Simulation summary

| formula | symmetry | system | method | electron affinity [eV] |
|---|---|---|---|---|
| monoclinic CdMgTe₂ (101) surface | Pm | CdTe (out of CdMgTe2) termination above CdMgTe2, from the bulk band edges | HSE06 | 3.17 |